First-principles data

| Formula | Space group | Theory | Result |
|---|---|---|---|
| Sr2InSi2 | Cmmm | r2SCAN | ρλ along the worst axis 23.9 ×10⁻¹⁶ Ω m² |
| orthorhombic In2 La3 Sc1 | Ibam | r2SCAN | ρλ along the worst axis 64.6 ×10⁻¹⁶ Ω m²; current spin polarisation P 44 % |
| tetragonal ordered CaIn₄.₅Ga₀.₅ | P4/mmm | r2SCAN | ρλ along the worst axis 17.3 ×10⁻¹⁶ Ω m² |
| tetragonal La1 Mg5 Ru2 | P4₂/ncm | r2SCAN | ρλ along the worst axis 36.7 ×10⁻¹⁶ Ω m² |